{"formula": "cubic BAs", "sg": "F-43m", "case": "Ca migration by the interstitial mechanism, path: the lowest for long-range travel, charge +2", "xc": "r2SCAN meta-GGA", "remark": "not checked against measurements", "migration energy Em at ΔV/V0 = -1.5% (hydrostatic) [eV]": 2.351, "migration energy Em at ΔV/V0 = +1.5% (hydrostatic) [eV]": 2.269, "lowest migration barrier over all orientations under -2% biaxial strain in the (001) plane [eV]": 2.376, "lowest migration barrier over all orientations under +2% biaxial strain in the (001) plane [eV]": 2.210, "Em under [110] uniaxial stress at -1% strain (most favourable orientation) [eV]": 2.229, "Em under [110] uniaxial stress at +1% strain (most favourable orientation) [eV]": 2.189}
{"formula": "alpha-titanium", "sg": "P6_3/mmc", "case": "V(Ti)-mediated Pt(Ti) diffusion, path: the lowest for long-range travel within one plane", "xc": "DFT (PBEsol)", "remark": "a rival form or path lies close; this method missed its lab check", "migration energy Em at ΔV/V0 = -1.5% (hydrostatic) [eV]": 0.924, "migration energy Em at ΔV/V0 = +1.5% (hydrostatic) [eV]": 0.908, "Em at -2% biaxial (001) in-plane strain [eV]": 0.944, "Em at +2% biaxial (001) in-plane strain [eV]": 0.848, "Em under [100] uniaxial stress at -1% strain (most favourable orientation) [eV]": 0.895, "Em under [100] uniaxial stress at +1% strain (most favourable orientation) [eV]": 0.930}
{"formula": "tetragonal germanium oxide", "case": "V(Ge)-mediated Ta(Ge) diffusion, path: the lowest for long-range travel along one line, charge -3", "xc": "r2SCAN meta-GGA", "remark": "a rival form or path lies close; not checked against measurements", "migration energy Em at ΔV/V0 = -1.5% (hydrostatic) [eV]": 4.380, "migration energy Em at ΔV/V0 = +1.5% (hydrostatic) [eV]": 4.023, "Em at -2% biaxial (001) in-plane strain [eV]": 4.517, "Em at +2% biaxial (001) in-plane strain [eV]": 3.801, "Em under [100] uniaxial stress at -1% strain (most favourable orientation) [eV]": 4.247, "Em under [100] uniaxial stress at +1% strain (most favourable orientation) [eV]": 4.148}
{"formula": "rutile stannic oxide", "sg": "P4_2/mnm", "case": "diffusion of interstitial Fe, path: the lowest for long-range travel along one line, charge +3", "xc": "r2SCAN meta-GGA", "remark": "the supercell may bias an open shell's anisotropy; not checked against measurements", "migration energy Em at ΔV/V0 = -1.5% (hydrostatic) [eV]": 0.224, "migration energy Em at ΔV/V0 = +1.5% (hydrostatic) [eV]": 0.152, "Em at -2% biaxial (001) in-plane strain [eV]": 0.246, "Em at +2% biaxial (001) in-plane strain [eV]": 0.129, "Em under [100] uniaxial stress at -1% strain (most favourable orientation) [eV]": 0.262, "Em under [100] uniaxial stress at +1% strain (most favourable orientation) [eV]": 0.251}